Calculated properties

FeCr2O4 (Cmcm), neutral Cr-on-Fe antisite, 42-atom cell, from the pure elements by hybrid DFT (HSE06) (remark: doubtful: it includes the strain energy of another functional's geometry) -> formation enthalpy -0.64 eV
Y2RuNi (Fm-3m), neutral vacant ruthenium site (Va_Ru), vs. pure elements, 32 atoms/cell by hybrid DFT (HSE06) (remark: doubtful: it includes the strain energy of another functional's geometry) -> formation enthalpy 1.10 eV